Simulation summary

trigonal Hf5 O3 Zr1 (P31m, no. 157)
functional: DFT-HSE06
remark: without LO-TO splitting
highest Γ-point phonon frequency: 422 cm-1

tetragonal C1 Ca1 In1 Y2 (P4/mmm, no. 123)
functional: SevenNet-0 (machine-learned potential)
remark: without LO-TO splitting
highest Γ-point phonon frequency: 372 cm-1